compound; symmetry; method; volume [Å³/atom]
FeRh3; Cmmm; r²SCAN; 13.5
ZrV2H3; R-3m; r²SCAN; 9.6